First-principles data

| Formula | Space group | Theory | Remark | Energy of mixing ΔE_mix (reference states: Tl5Cl2Br3 and In5Cl2Br3, both in space group C2/m) [meV atom⁻¹] |
|---|---|---|---|---|
| monoclinic In2Tl3Cl2Br3 | Cm | hybrid DFT (HSE06) | doubtful: it includes the strain energy of another functional's geometry | -0.149 |
| monoclinic In3Tl2Cl2Br3 | Cm | rVV10 | doubtful: it includes the strain energy of another functional's geometry | 0.281 |